DFT results

According to PBEsol+DMFT, InCuTiCl6 (P312, trigonal) (remark: doubtful: the run may have ended in a false, metastable or unconverged electronic or spin state) has a max. long-lived d moment (PM state) of 0.357 μ_B and a largest instantaneous d-shell magnetic moment of 1.398 μ_B.